* reaction Ni(iPr-amd)2(g) + AlI3(g) → NiAl(s) + HiPr-amd(g) + CH3CHCH2(g) + 2/3 CH3CCH(g) + CH3CN(g) + HCN(g) + 5/3 H2(g) + 3/2 I2(g), HiPr-amd: N,N'-diisopropylacetamidine, iPr-amd: N,N'-diisopropylacetamidinate: ωB97M-V with measured sublimation enthalpies and rev-vdW-DF2's formation energy of the solid (remark: this method missed its lab check) reaction enthalpy ΔH at T = 298 K 5.26 eV
* single F atom inserted into amorphous Ta50Si20N30, in one cell, at the highest saddle of the easiest endless path, with nearby atoms Ta 2.02, Si 2.27, Ta 2.36, Ta 2.50 Å away, without zero-point energy: RPBE on rescaled r2SCAN geometries (remark: not checked against measurements; for H in metallic glasses such barriers are mostly above the measured ones; a learned potential made the glass) permeation activation energy EP per atom with respect to F2 gas -0.37 eV
* initially clean α-Al2O3(0001) after substitution of O by 2 F (7.3 nm⁻²), recoil ejection of AlF from the surface, 8.51 eV kick of the AlF group as a whole away from the surface along its normal, attached through 1 Al-O and 2 Al-F bonds, Al 0.88 Å below the topmost atom, 1.37 nm² cell at 0 K, one trajectory: r2SCAN molecular dynamics ΔE_pot at 155.91 fs 6.13 eV, ΔE_pot at 251.57 fs 6.35 eV
* the reactant complex of the gas-phase abstraction Rh(MeCp)(chd) + Cl → Rh(cyclo[CH2CHCHCHCHCH])(MeCp) + HCl, doublet; chd: 1,3-cyclohexadiene: PBE0-D3(BJ)//ωB97X-D3(BJ) (remark: not checked against measurements) enthalpy relative to the separated reactants at 298 K -179.6 kJ/mol
* the first intermediate in the aqueous cleavage of the Si-O bond of Si(OH)F2-OSiH3 (a cluster model of SiO2) by HF, no further explicit waters, etchant at 1 mol/L, associative path; at this point: adduct: B3LYP-D4/C-PCM Si–O distance to the leaving group 1.599 Å
* the gas-phase abstraction Ru(C2H5)Cp(CO)2 + Cl → Ru(CH3CH)Cp(CO)2 + HCl: PBE0-D3(BJ) on a saddle from the learned potential OrbMol-v2 (remark: not checked against measurements; DFT didn't confirm this saddle) ΔEel(TS) vs. isolated reactants for the S = 1/2 path -73.3 kJ/mol
* alpha-quartz SiO2 in P3221, Zr on Si's site next to interstitial Cu, charge +2, spin 1/2, about C1 symmetry, nucleus: Cu with 4 O at 1.88 to 2.28 Å, part of the defect and with the most spin: r2SCAN on HSE06 geometries (remark: transition-metal guests' couplings missed their lab check; the orbital term is left out, and may be large) dipolar ⁶³Cu hyperfine coupling A_dip (A∥ = A_iso + 2A_dip) 241 MHz
* otherwise clean AlAs(110), reaction Cl* + H* → HCl(g) (recombinative desorption) at two bonded surface atoms (Al-Cl and As-H), periodic cell with a 1.36 nm² cross section: rev-vdW-DF2//r2SCAN+rVV10 (remark: r2SCAN+rVV10 missed its lab check on barriers) activation energy Ea 1.44 eV, reverse barrier from the adsorbed products 0.14 eV, maximum rise in energy from any state to a later one on the full reaction and desorption profile 1.66 eV